First-principles data

Within DFT (r2SCAN), Li migration by the interstitial mechanism in Ta2AlC [P63/mmc] is found to have a Li magnetic moment at the saddle point of 0 μB, a transition-state relaxation volume of 9.5 Å^3, a shortest Li-Al interatomic distance at the saddle point of 2.16 angstrom and a shortest Li-Ta interatomic distance at the saddle point of 2.57 angstrom.